Computed values

formula; space group; system; theory; remark; result
silicon-rich hydrogenated amorphous silicon nitride (SiN:H) with 13% H (modelled as Si52N56H16); -; reaction Si-N + H2 → Si-H + H-N of one molecule with one Si-N bond, at one 1.75 Å bond picked as typical, with the attacked Si bonded to 4 N, and the leaving N to 3 Si at angles of 125° and 127° to the bond, in the product; r2SCAN+rVV10; the glass is a bond-switching model; "distance between the attacked Si and the leaving N 2.93 Å; distance between the attacked Si and the attacking H of the molecule 1.47 Å; internuclear distance r between the attacking and transferred H atoms of the molecule 3.17 Å; interatomic distance between the departing N and the migrating H 1.02 Å"
B outdiffusion at Mo(321) (stepped surface); -; B areal density 1.8 nm⁻², from the energetically preferred site 2.15–4.3 Å below the surface to that in the top 2.15 Å; r2SCAN+rVV10 + harmonic transition-state theory on rescaled rev-vdW-DF2 geometries and vibrations; not checked against measurements; "decadic logarithm of the 200 °C rate coefficient in s⁻¹ -0.9; decadic logarithm of the 300 °C rate coefficient in s⁻¹ 1.5; decadic logarithm of the 400 °C rate coefficient in s⁻¹ 3.3"
NbOI2-type NbOBr2 monolayer; -; at +1% biaxial strain, in a form with the cell's two metals shifted opposite ways, on the polar form's lattice; LDA; not checked against measurements; relative energy vs. the polar state 3.38 meV per 8-atom cell
Si–N bond cleavage by H2O in the hydrogen-rich nitride or polysilazane cluster model SiH3-NHSiH3 in aqueous solution; -; associative pathway in pure water, 3 extra explicit H2O; ωB97M-V/SMD//B3LYP-D4; "this method missed its lab check; a structure keeps a stray imaginary mode"; Gibbs energy of the third transition state relative to the separated reactants (Si-N breaks and Si-O breaks, 25 °C) 88.7 kJ/mol
protonolysis reaction RhCl3(g) + HCOOH(g) → Rh(HCOO)Cl2(g) + HCl(g); -; -; PW6B95-D3(BJ)//ωB97X-D3(BJ); "the same calculation in ωB97M-V missed its lab check on transition metals' reaction enthalpies; a ground state's spin is unsure"; enthalpy change of the reaction at 298 K -16.0 kJ mol⁻¹
Ge-doped polar orthorhombic (Pca2_1) ZrO2 with Ge on 3.12% of the cation sites and uncompensated vacancies on 3.12% of the O sites; -; no applied stress, Zr31GeO62 quasirandom supercell (one configuration), homogeneous reversal via polar-spacer layer interchange; GGA-PBEsol; "the same calculation in r2SCAN+rVV10 missed its lab check; real films switch at far lower fields"; "homogeneous-switching coercive field from the path's steepest slope, forward 9.0 MV/cm; intrinsic coercive field from the maximum slope of the switching path, backward 8.7 MV/cm"
Ge dangling bond with three Ge back-bonds in the near-interface region of Ge(001) covered by GeO2; -; 0.9 Å into the Ge from interface 1, total charge 0, reaction: Ge• + H2 → Ge-H + H; r²SCAN; "one path at one site in one model; the end is hardly a minimum; only H's modes are counted; not checked against measurements"; "ZPE correction to Ea,fwd with ordinary hydrogen (protium) -0.141 eV; ΔZPE of the forward barrier for D -0.100 eV; ΔE_ZPE,rev (H) -0.024 eV; zero-point contribution to the barrier of the back reaction with deuterium -0.017 eV; ZPE(final state) − ZPE(initial state), H isotope -0.118 eV; zero-point energy correction to the reaction energy, with deuterium -0.083 eV"
Si_Ni at the Σ7 (321)[-111] STGB in CsCl-type NiAl; -; boundary loaded with 3.26 solute atoms per nm²; PBEsol + Landauer transport; "the same calculation in r2SCAN missed its lab check on pure metals' clean boundaries; the solute changed the boundary's structure; may not be converged"; "ΔγGB (specific resistance change from the clean GB) 0.179 fΩ m²; areal resistance 0.889 fΩ m²; 1 − T̄ (T̄ = mean electron transmission probability) 48.3 %; Landauer G/A 0.5429 ×10¹⁵ S/m²"
Y5Si3H; P63/mcm; r2SCAN structure; LAK + Boltzmann transport with a constant mean free path; "the same calculation in r2SCAN missed its lab check; a lower, magnetic state may exist; the mean Hall coefficient's sign depends on the scattering that is assumed; so anisotropic that a polycrystal's value can lie far from the mean"; "low-field Hall coefficient R0 for H ∥ a at T = 295 K -9.23 ×10⁻¹⁰ m³/C; low-field ordinary Hall coefficient RH at 295 K for B ∥ c 28.0 ×10⁻¹⁰ m³/C; ordinary RH at 295 K (low-field limit, directional average, negative if electron-like) 3.17 ×10⁻¹⁰ m³/C"
Si2N2O (disilicon dinitride oxide); Cmc21, no. 36; (V(Si)–H(i)) defect complex, charge -2, spin 1/2, about C1 symmetry, nucleus: N with 2 Si at 1.62 to 1.63 Å, 3.09 Å from the atom with the most spin; DD-PBE0 on HSE06 geometries; -; "isotropic hyperfine parameter A_iso of ¹⁴N 10.6 MHz; ¹⁴N anisotropic hyperfine constant b (A∥ = a + 2b) 1.76 MHz; CQ(¹⁴N) -1.13 MHz; integrated spin magnetization in the atom's Voronoi volume 0.034 electrons"
interstitial H in amorphous InGaZnO4; -; 168-atom sample no. 2, Fermi level at the conduction band minimum, against ½H2; r²SCAN; "a learned potential made the glass; not checked against measurements; the trap may ionise in a larger cell"; formation energy at the energetically preferred site for a hydroxyl beside a pair of trapped electrons, net charge -1 0.64 eV
polar orthorhombic (Pca21) HfO2 with Sc on 12.5% of the cation sites and Nb on 12.5% of the cation sites; -; stress-free, one quasi-random Hf24Sc4Nb4O64 cell, uniform polarization reversal with the polar and spacer layers swapping roles; r²SCAN; "the same calculation in r2SCAN+rVV10 missed its lab check; real films switch at far lower fields"; "homogeneous-switching coercive field from the path's steepest slope, forward 17.2 MV/cm; intrinsic coercive field from the maximum slope of the switching path, backward 21.4 MV/cm"
(2×2)-O/Ru(0001) (0.25 ML, hcp hollow); -; "surface Ru atom (bonded to 9 Ru, and to N of the adsorbate; 1.1 Å below the adsorbate-free surface's top heavy atom) beside intact adsorbed pyridine, coverage = 0.99/nm2"; r2SCAN+rVV10; -; "lower end of the Ru–Ru bond-length range 2.62 Å; longest Ru–Ru bond length 2.72 Å; d(Ru–N_ads) 2.21 Å"
pair of neutral Ar and Mn atoms in vacuum; -; lowest-lying state found, unrestricted orbitals; scalar-relativistic r2SCAN; -; "number of unpaired electrons (nα − nβ) at r = 0.5 Å 1; number of unpaired electrons (nα − nβ) at r = 0.6 Å 1; number of unpaired electrons (nα − nβ) at r = 0.7 Å 1; number of unpaired electrons (nα − nβ) at r = 0.8 Å 1; number of unpaired electrons (nα − nβ) at r = 0.9 Å 1; number of unpaired electrons (nα − nβ) at r = 1 Å 3"
bare W(110); -; "reaction WOCl4 → WOCl3* + Cl* at a full inhibitor layer of butanethiol (bound by BuSH → C4H9* + S* + ½ H2; 2.7 per nm²), less one molecule per cell,, 1.48 nm² cell"; r2SCAN+rVV10; not checked against measurements; adsorbed-product state energy with respect to the isolated reactants -4.29 eV
monoclinic gallium sesquioxide; -; Co(Ga) defect, octahedral Ga site, neutral charge state, defect concentration 1 × 10²⁰ cm⁻³, T = 300 K, RTA; r2SCAN + T-matrix and Boltzmann transport; this method missed its lab check; "phonon frequency at 50% cumulative lattice thermal conductivity 2.3 THz; MFP at the 50% point of the phonon thermal conductivity accumulation function 83 nm"